InBiO4 [P2/c], at 300 K; r2SCAN; wavenumber below which modes carry 50% of the heat in a polycrystal with 100 nm grains: 83 1/cm; wavenumber below which modes carry 90% of the heat in a polycrystal with 100 nm grains: 236 1/cm
Ag2CaSrAs2 [P-3m1], at 300 K; r2SCAN; wavenumber below which modes carry 50% of the heat in a polycrystal with 100 nm grains: 56 1/cm; wavenumber below which modes carry 90% of the heat in a polycrystal with 100 nm grains: 113 1/cm
MnCs3O3 [P-1], at 300 K; r2SCAN+U; wavenumber below which modes carry 50% of the heat in a polycrystal with 100 nm grains: 39 1/cm; wavenumber below which modes carry 90% of the heat in a polycrystal with 100 nm grains: 462 1/cm
rhombohedral DyOF, at 600 K; r2SCAN; wavenumber below which modes carry 50% of the heat in a polycrystal with 100 nm grains: 85 1/cm; wavenumber below which modes carry 90% of the heat in a polycrystal with 100 nm grains: 260 1/cm
VP2O7 [C2/c], at 300 K; r2SCAN+U; wavenumber below which modes carry 50% of the heat in a polycrystal with 100 nm grains: 93 1/cm; wavenumber below which modes carry 90% of the heat in a polycrystal with 100 nm grains: 455 1/cm
cubic Ca3PCl3, at 300 K; r2SCAN+rVV10; wavenumber below which modes carry 50% of the heat in a polycrystal with 100 nm grains: 119 1/cm; wavenumber below which modes carry 90% of the heat in a polycrystal with 100 nm grains: 230 1/cm
YKGeS4 [P2_1], at 600 K; r2SCAN+rVV10; wavenumber below which modes carry 50% of the heat in a polycrystal with 100 nm grains: 41 1/cm; wavenumber below which modes carry 90% of the heat in a polycrystal with 100 nm grains: 171 1/cm
10H-SiC [P3m1], at 600 K; r2SCAN; wavenumber below which modes carry 50% of the heat in a polycrystal with 100 nm grains: 292 1/cm; wavenumber below which modes carry 90% of the heat in a polycrystal with 100 nm grains: 479 1/cm
InSbSe4 [P2/m], at 600 K; r2SCAN+rVV10; wavenumber below which modes carry 50% of the heat in a polycrystal with 100 nm grains: 53 1/cm; wavenumber below which modes carry 90% of the heat in a polycrystal with 100 nm grains: 107 1/cm
CrGa2S4 [P-1], at 600 K; r2SCAN+rVV10; wavenumber below which modes carry 50% of the heat in a polycrystal with 100 nm grains: 79 1/cm; wavenumber below which modes carry 90% of the heat in a polycrystal with 100 nm grains: 131 1/cm
Al5Sc3O12 [Ia-3d], at 300 K; r2SCAN; wavenumber below which modes carry 50% of the heat in a polycrystal with 100 nm grains: 87 1/cm; wavenumber below which modes carry 90% of the heat in a polycrystal with 100 nm grains: 348 1/cm
LiAsF6 [R-3], at 300 K; r2SCAN; wavenumber below which modes carry 50% of the heat in a polycrystal with 100 nm grains: 64 1/cm; wavenumber below which modes carry 90% of the heat in a polycrystal with 100 nm grains: 244 1/cm